Simulation summary

## freestanding HfO2 membrane with (010) faces and 6 cation layers, derived from the polar oIII polymorph (Pca2_1), polar axis c, with 2 × (O replaced by NH) on each face per 26 Å² cell
r2SCAN on r2SCAN+rVV10 geometries results
remark: not checked against measurements; sensitive to the arrangement of H
magnitude of the vacuum potential step across the slab: 0.01 eV

## freestanding ZrO2 membrane with (010) faces and 6 cation layers, derived from the polar oIII polymorph (Pca2_1), polar axis c, with 1 NH3 taken up on each face per 27 Å² cell
LDA on r2SCAN+rVV10 geometries results
remark: not checked against measurements; sensitive to the arrangement of H
magnitude of the vacuum potential step across the slab: 0.00 eV

## freestanding Hf0.5Zr0.5O2 membrane with (010) faces and 6 cation layers, derived from the polar oIII polymorph (Pca2_1), polar axis c, Hf and Zr in alternate planes, with 1 H2O taken up on each face per 27 Å² cell
PBEsol on r2SCAN+rVV10 geometries results
remark: not checked against measurements; sensitive to the arrangement of H
magnitude of the vacuum potential step across the slab: 0.01 eV